Computed values

amorphous In-Ga-Zn-O (In:Ga:Zn = 10:1:1), O atom (bonded to 3 In and 1 Ga; 3.84 Å from the defect) at an O vacancy (charge 0; the missing O was bonded to 2 Ga and 1 Zn; nearest metals Ga at 1.5 Å, Ga at 1.7 Å, Zn at 2.1 Å, Ga at 3.2 Å and In at 3.5 Å); DFT (r2SCAN) (remark: not checked against measurements; a learned potential made the glass; it may ionize in a larger cell; with the core hole its sign may differ); initial-state O 1s core-level binding energy shift relative to the O average in the defect-free film: 0.09 eV; O 1s BE shift (initial state only, same atom, defective minus pristine): -0.04 eV